{"formula": "amorphous InGaZnO4 with a low mass density of 4.75 g cm⁻³", "case": "O atom (bonded to 2 In and 1 Ga; 2.90 Å from the defect) at an O vacancy holding one H (charge -1; as H on metal; the missing O was bonded to 2 In and 1 Ga; nearest metals Ga at 1.8 Å, In at 2.2 Å, Zn at 2.7 Å, Ga at 3.0 Å and In at 3.2 Å)", "xc": "HSE06 on r²SCAN geometries", "remark": "such values missed their lab check; a learned potential made the glass; it may ionize in a larger cell; metals trap two of the electrons, and in HSE06 such forms are almost never as stable as charge +1; the sign means little, as η is near 1", "quadrupole coupling C_Q of ¹⁷O [MHz]": 4.79}